With RPBE, we obtain for the Cu2Fe13Si4 (010) surface [Cmcm] (remark: on (010), next to Cu and Fe) a RPBE dissociative adsorption energy of H2 (adjacent fragments) of 0.10 eV.
With RPBE, we obtain for the C40 TiSi2 (10-11) surface (remark: on (10−11), next to Si and Ti) a RPBE dissociative adsorption energy of H2 (adjacent fragments) of 0.17 eV.
Calculations on the (001) surface of Co3Ga4 [I-4m2] with RPBE (remark: on the first side of (001), next to Co) yield a RPBE dissociative adsorption energy of H2 (adjacent fragments) of -0.07 eV.
With RPBE, we obtain for the Ga5Os2Si (111) surface [Pnnm] (remark: on (111), next to Os) a RPBE dissociative adsorption energy of H2 (adjacent fragments) of -0.81 eV.
With RPBE, we obtain for the Pt2Ti9C8 (0001) surface [R-3m] (remark: on (0001), next to Pt and Ti) a RPBE dissociative adsorption energy of H2 (adjacent fragments) of 0.19 eV.